Computed values

At the PBEsol level, Ti6Al2N in Fm-3m shows a cell volume per atom of 14.8 Å³ per atom.

According to r2SCAN, Ba2SrS3 in P-3m1 has a cell volume per atom of 31.2 Å³ per atom.

According to PET-OMat-S (machine-learned potential), B3P2N in P3m1 has a cell volume per atom of 9.8 Å³ per atom.

At the PBEsol level, ZrMgSi (zirconium magnesium silicide) in P-6m2, hexagonal shows a cell volume per atom of 17.9 Å³ per atom.

According to HISS, GeTi3C3Sn in Amm2 has a cell volume per atom of 15.8 Å³ per atom.

At the vdW-DF3-opt2 level, Zn₃Al₃Sb₂AsSe₃ in Cm, monoclinic shows a cell volume per atom of 25.1 Å³ per atom.

According to HSE06, TaS (tantalum sulfide) in Cm, monoclinic has a cell volume per atom of 16.2 Å³ per atom.

At the PBEsol level, intermetallic Ti₄W in I4/m, tetragonal shows a cell volume per atom of 16.3 Å³ per atom.

At the PET-OMAD-S (machine-learned potential) level, La3Au3SbAs2H3 in R3 shows a cell volume per atom of 19.0 Å³ per atom.

At the r2SCAN level, Sr2NiCuSb2 in P-6m2 (+1.2% biaxial strain in the (0001) plane) shows a cell volume per atom of 26.1 Å³ per atom.

According to PET-OMat-S+D3(BJ) (machine-learned potential), In₃Al₂As₃P₂ in R3m, rhombohedral has a cell volume per atom of 25.0 Å³ per atom.

At the PET-OMat-S (machine-learned potential) level, Co3AsTe4 in I-42m shows a cell volume per atom of 24.9 Å³ per atom.

At the BEEF-vdW level, ZrS₂ (zirconium sulfide) in P6₃mc, hexagonal (-4.5% isotropic strain within the (0001) plane) shows a cell volume per atom of 23.2 Å³ per atom.

According to r²SCAN+SOC, Mg₄IrPtSi₂ (magnesium iridium platinum silicide) in P-6m2, hexagonal has a cell volume per atom of 16.7 Å³ per atom.

According to SevenNet-l3i5 (machine-learned potential), LaPtZnAl2 in I4mm has a cell volume per atom of 20.2 Å³ per atom.

At the PET-OMat-S (machine-learned potential) level, intermetallic Sc₂Ag₂AlIn in Pm, monoclinic shows a cell volume per atom of 20.2 Å³ per atom.